compound & system & functional & remark & result \\
\hline
a shorted capacitor of polar (Pca21) Hf0.5Zr0.5O2 (111) between Ru(0001) electrodes & 6 cation planes thick, ordered alloy, hcp Ru strained to fit the film, abrupt single-domain model, polarization counted from cubic fluorite, with W in place of all the outermost cations and 1 O added for each outermost cation at its top interface, at the top electrode & r2SCAN+rVV10 & this method missed its lab check; includes any change in the interface's bonding & change in electron Schottky barrier height on polarization reversal (P away from minus toward the electrode) 0.39 eV; change in electron Schottky barrier height on polarization reversal, scaled to a thick film (P away from minus toward the electrode) 0.41 eV; effective screening length of the electrodes 0.057 angstrom \\
orthorhombic (Pca2_1) Hf₀.₅Zr₀.₅O₂(001) ferroelectric capacitor with Mo(110) electrodes at zero bias & 8 cation planes thick, ordered alloy, bcc Mo strained to fit the film, abrupt single-domain model, polarization counted from cubic fluorite, with Y in place of all the outermost cations and 1/2 O removed for each outermost cation at its top interface, at the bottom electrode & r2SCAN+rVV10 & this method missed its lab check; includes any change in the interface's bonding & change in electron Schottky barrier height on polarization reversal (P away from minus toward the electrode) 0.13 eV; change in electron Schottky barrier height on polarization reversal, scaled to a thick film (P away from minus toward the electrode) 0.18 eV; effective screening length of the electrodes 0.015 angstrom \\
orthorhombic (Pca2_1) Hf₀.₅Zr₀.₅O₂(001) ferroelectric capacitor with W(110) electrodes at zero bias & 8 cation planes thick, ordered alloy, bcc W strained to fit the film, abrupt single-domain model, polarization counted from cubic fluorite, with Al in place of all the outermost cations and 1/2 O removed for each outermost cation at its top interface, at the top electrode & PBEsol on r2SCAN+rVV10 geometries & the same calculation in r2SCAN+rVV10 missed its lab check; includes any change in the interface's bonding & change in electron Schottky barrier height on polarization reversal (P away from minus toward the electrode) 0.86 eV \\